DFT results

| compound | symmetry | case | theory | result |
|---|---|---|---|---|
| IrCoSi2(100) surface | P2_1, monoclinic | slab thickness = 4.6 Å | GGA-PBEsol | mean distance to the closest neighbouring atom 2.326 angstrom; vertical distance between the film's topmost and bottommost nuclei 2.945 angstrom; shortest interatomic contact 2.283 angstrom |
| C | Fmmm | sheet, 2 layers | rev-vdW-DF2 | mean distance to the closest neighbouring atom 1.425 angstrom; z_max − z_min of the atomic positions 3.397 angstrom; average interlayer spacing 3.397 angstrom |
| LiAgF2(100) surface | Pmn2_1, orthorhombic | slab thickness = 4.7 Å | GGA-PBE | mean distance to the closest neighbouring atom 1.950 angstrom; vertical distance between the film's topmost and bottommost nuclei 3.345 angstrom; shortest interatomic contact 1.808 angstrom |
| PdAsSe | - | slab model of the (110) surface, ca. 9 Å thick, outermost selenium exchanged for tellurium | GGA-PBEsol | mean distance to the closest neighbouring atom 2.466 angstrom; z_max − z_min of the atomic positions 8.797 angstrom; minimum distance d_min from a substitution site to any atom in the rest of the slab 2.645 angstrom |
| ordered InSe0.5S0.5 | R3m, rhombohedral | atomically thin sheet, 3-layer stack | PBE+D3(BJ) | mean distance to the closest neighbouring atom 2.598 angstrom; z_max − z_min of the atomic positions 21.61 angstrom; average interlayer spacing 8.169 angstrom |
| B2 W0.5Mo0.5(110) surface | Pm-3m, cubic | slab thickness = 8.9 Å | GGA-PBEsol | mean distance to the closest neighbouring atom 2.657 angstrom; vertical distance between the film's topmost and bottommost nuclei 6.573 angstrom; shortest interatomic contact 2.641 angstrom |
| PbTiCl3I3 | P3, trigonal | atomically thin sheet, 1-layer-thick film | PBE+D3(BJ) | mean distance to the closest neighbouring atom 2.599 angstrom; z_max − z_min of the atomic positions 3.021 angstrom; lattice parameter a 7.235 angstrom |
| chalcopyrite Ga2PAs | I-42d | (110) surface, 17.7 Å film | GGA-PBEsol | mean distance to the closest neighbouring atom 2.370 angstrom; vertical distance between the film's topmost and bottommost nuclei 16.21 angstrom; shortest interatomic contact 2.318 angstrom |
| Sb (antimony) | - | slab model of the (0001) surface, ca. 15 Å thick, outermost antimony exchanged for germanium | GGA-PBEsol | mean distance to the closest neighbouring atom 2.842 angstrom; z_max − z_min of the atomic positions 12.42 angstrom; minimum distance d_min from a substitution site to any atom in the rest of the slab 2.753 angstrom |
| AgAl3(010) surface | R-3m, rhombohedral | slab thickness = 8.7 Å | GGA-PBEsol | mean distance to the closest neighbouring atom 2.734 angstrom; vertical distance between the film's topmost and bottommost nuclei 7.122 angstrom; shortest interatomic contact 2.709 angstrom |
| alpha-ThSi2-type strontium disilicide(110) surface | - | slab thickness = 7.8 Å | GGA-PBEsol | mean distance to the closest neighbouring atom 2.586 angstrom; vertical distance between the film's topmost and bottommost nuclei 6.274 angstrom; shortest interatomic contact 2.294 angstrom |
| ordered Hf0.5Zr0.5Si2(010) surface | Amm2, orthorhombic | slab thickness = 5.5 Å | GGA-PBE | mean distance to the closest neighbouring atom 2.536 angstrom; vertical distance between the film's topmost and bottommost nuclei 3.937 angstrom; shortest interatomic contact 2.333 angstrom |